DFT results

dried non-crystalline SiO$_{2}$ with strained, surface-exposed Si and free OH at an areal density of 1.4 nm⁻², C atom (bonded to 3 H and C) of intact adsorbed EtCOOH, coverage 0.69 per nm² by r2SCAN ΔSCF on r2SCAN+rVV10 geometries (remark: not checked against measurements; one small patch, and a learned potential made the glass; the surface is metastable, as it has a lower form; at best metastable, as a reacted form is lower) -> core-level C 1s binding-energy shift (relative to C bonded to 3 H and C in gaseous EtCOOH) 0.45 eV, initial-state part of the C 1s shift (relative to C bonded to 3 H and C in gaseous EtCOOH) 1.33 eV, final-state (screening) part of the C 1s shift (relative to C bonded to 3 H and C in gaseous EtCOOH) -0.88 eV